First-principles data

- ScPtBi in F-43m: DFT-r2SCAN mean atoms-in-molecules (AIM) charge on Sc 1.64 e, mean atoms-in-molecules (AIM) charge on Pt -1.60 e, mean atoms-in-molecules (AIM) charge on Bi -0.04 e
- TaIr2Ge2 in Pnnm: DFT-r2SCAN mean atoms-in-molecules (AIM) charge on Ta 1.39 e, mean atoms-in-molecules (AIM) charge on Ir -1.01 e, mean atoms-in-molecules (AIM) charge on Ge 0.32 e
- Nb3SeBr6Cl in P3m1: r²SCAN+rVV10 mean atoms-in-molecules (AIM) charge on Nb 1.51 e, mean atoms-in-molecules (AIM) charge on Se -0.69 e, mean atoms-in-molecules (AIM) charge on Br -0.53 e, mean atoms-in-molecules (AIM) charge on Cl -0.68 e
- Li3NpV2S6 in C2/m, #12: DFT-r2SCAN mean atoms-in-molecules (AIM) charge on Li 0.90 e, mean atoms-in-molecules (AIM) charge on Np 1.97 e, mean atoms-in-molecules (AIM) charge on V 1.46 e, mean atoms-in-molecules (AIM) charge on S -1.27 e
- Ba3SrMg in C2/m, #12: DFT-r2SCAN mean atoms-in-molecules (AIM) charge on Ba 0.62 e, mean atoms-in-molecules (AIM) charge on Sr -0.35 e, mean atoms-in-molecules (AIM) charge on Mg -1.51 e
- MgW2Ir3 in P4/mmm, #123: DFT-r2SCAN mean atoms-in-molecules (AIM) charge on Mg 1.59 e, mean atoms-in-molecules (AIM) charge on W 1.01 e, mean atoms-in-molecules (AIM) charge on Ir -1.20 e
- NiTi2(PO4)3 in R-3c, #167: r²SCAN+U mean atoms-in-molecules (AIM) charge on Ni 1.46 e, mean atoms-in-molecules (AIM) charge on Ti 2.34 e, mean atoms-in-molecules (AIM) charge on P 3.91 e, mean atoms-in-molecules (AIM) charge on O -1.49 e
- C8H14O10S2 in P21, #4: r²SCAN+rVV10 mean atoms-in-molecules (AIM) charge on C 0.45 e, mean atoms-in-molecules (AIM) charge on H 0.18 e, mean atoms-in-molecules (AIM) charge on O -1.27 e, mean atoms-in-molecules (AIM) charge on S 3.25 e
- Ni3Pt2Cu2 in C2/m, #12: DFT-r2SCAN mean atoms-in-molecules (AIM) charge on Ni 0.25 e, mean atoms-in-molecules (AIM) charge on Pt -0.55 e, mean atoms-in-molecules (AIM) charge on Cu 0.18 e
- LaRuAsO in P4/nmm, #129: DFT-r2SCAN mean atoms-in-molecules (AIM) charge on La 2.01 e, mean atoms-in-molecules (AIM) charge on Ru -0.20 e, mean atoms-in-molecules (AIM) charge on As -0.46 e, mean atoms-in-molecules (AIM) charge on O -1.35 e
- Sr3BiGaO6 in P21/c, #14: DFT-r2SCAN mean atoms-in-molecules (AIM) charge on Sr 1.59 e, mean atoms-in-molecules (AIM) charge on Bi 1.64 e, mean atoms-in-molecules (AIM) charge on Ga 1.96 e, mean atoms-in-molecules (AIM) charge on O -1.40 e
- Cs2AgHgCl6 in I4/mmm: r²SCAN+rVV10 mean atoms-in-molecules (AIM) charge on Cs 0.88 e, mean atoms-in-molecules (AIM) charge on Ag 0.82 e, mean atoms-in-molecules (AIM) charge on Hg 0.92 e, mean atoms-in-molecules (AIM) charge on Cl -0.59 e
- KNb8O14 in Pbam, #55: DFT-r2SCAN mean atoms-in-molecules (AIM) charge on K 0.86 e, mean atoms-in-molecules (AIM) charge on Nb 2.07 e, mean atoms-in-molecules (AIM) charge on O -1.25 e
- C18H16CdN14O2 in P-1, #2: r²SCAN+rVV10 mean atoms-in-molecules (AIM) charge on Cd 1.36 e, mean atoms-in-molecules (AIM) charge on C 0.39 e, mean atoms-in-molecules (AIM) charge on O -1.26 e, mean atoms-in-molecules (AIM) charge on N -0.69 e, mean atoms-in-molecules (AIM) charge on H 0.24 e
- C16H12Cl2CuN2O6 in P-1: r²SCAN+rVV10 mean atoms-in-molecules (AIM) charge on N -1.32 e, mean atoms-in-molecules (AIM) charge on H 0.18 e, mean atoms-in-molecules (AIM) charge on Cu 1.21 e, mean atoms-in-molecules (AIM) charge on C 0.18 e, mean atoms-in-molecules (AIM) charge on O -1.11 e, mean atoms-in-molecules (AIM) charge on Cl 1.51 e
- K2MoF5 in C2/c: r²SCAN+U mean atoms-in-molecules (AIM) charge on K 0.90 e, mean atoms-in-molecules (AIM) charge on Mo 2.16 e, mean atoms-in-molecules (AIM) charge on F -0.79 e
- TiAgZn2 in P4/mmm, #123: DFT-r2SCAN mean atoms-in-molecules (AIM) charge on Ti 1.01 e, mean atoms-in-molecules (AIM) charge on Ag -0.26 e, mean atoms-in-molecules (AIM) charge on Zn -0.38 e
- YAs3O9 in Cc, #9: DFT-r2SCAN mean atoms-in-molecules (AIM) charge on Y 2.38 e, mean atoms-in-molecules (AIM) charge on As 2.87 e, mean atoms-in-molecules (AIM) charge on O -1.22 e
- K3CuF7 in P4/mbm, #127: DFT-r2SCAN mean atoms-in-molecules (AIM) charge on K 0.91 e, mean atoms-in-molecules (AIM) charge on Cu 1.81 e, mean atoms-in-molecules (AIM) charge on F -0.65 e
- LaZn4Ga2 in Cmmm, #65: DFT-r2SCAN mean atoms-in-molecules (AIM) charge on La 1.42 e, mean atoms-in-molecules (AIM) charge on Zn -0.10 e, mean atoms-in-molecules (AIM) charge on Ga -0.51 e
- Rh2CrGa in I4/mmm, #139: DFT-r2SCAN mean atoms-in-molecules (AIM) charge on Rh -0.74 e, mean atoms-in-molecules (AIM) charge on Cr 0.98 e, mean atoms-in-molecules (AIM) charge on Ga 0.49 e
- Sr2Mg5In3 in Ibam, #72: DFT-r2SCAN mean atoms-in-molecules (AIM) charge on Sr 1.35 e, mean atoms-in-molecules (AIM) charge on Mg 0.94 e, mean atoms-in-molecules (AIM) charge on In -2.46 e
- LaY2S3 in P-3m1, #164: DFT-r2SCAN mean atoms-in-molecules (AIM) charge on La 1.44 e, mean atoms-in-molecules (AIM) charge on Y 1.78 e, mean atoms-in-molecules (AIM) charge on S -1.66 e
- Cu2TiGa in F-43m: DFT-r2SCAN mean atoms-in-molecules (AIM) charge on Cu -0.40 e, mean atoms-in-molecules (AIM) charge on Ti 1.28 e, mean atoms-in-molecules (AIM) charge on Ga -0.48 e